{"formula": "Al7As5Sb2", "sg": "R3m", "case": "at 1.5 GPa", "xc": "PET-OMat-S (machine-learned potential)", "frequency of the lowest Γ-point optical mode (negative values denote imaginary frequencies) [cm^-1]": 34.57}